Calculations on FeNi3 (Pmmn) with r2SCAN + spin-orbit coupling yield a magnetic anisotropy constant K of 0.68 MJ/m³, a magnetocrystalline anisotropy energy of 0.046 meV per magnetic atom, a μ₀H_a of 1.3 T, a κ (magnetic hardness) of 0.68 and a BH_max limit of 375 kJ/m³. As measured, FeNi3 (Pm-3m) has a magnetic anisotropy constant of -0.0025 MJ/m³ (K1, atomically ordered).

With HSE06 hybrid DFT, we obtain for a Mg monovacancy in LiNbO3-type TiMgO3 a (4+/3+) level relative to the valence band maximum of 0.46 eV, a (4+/3+) level's depth below the conduction band minimum of 4.65 eV and a (2+/+) level relative to the valence band maximum of 1.14 eV.

Calculations on Fe3Mn (P6_3/mmc, hexagonal) with r2SCAN + spin-orbit coupling yield a magnetic anisotropy constant K of 0.47 MJ/m³, a magnetocrystalline anisotropy energy of 0.036 meV per magnetic atom, a μ₀H_a of 1.6 T, a κ (magnetic hardness) of 1.06 and a BH_max limit of 106 kJ/m³.

Calculations on ReTaSi (P-62m, hexagonal) with r2SCAN meta-GGA yield a lowest principal unscreened plasma frequency of 2.33 eV.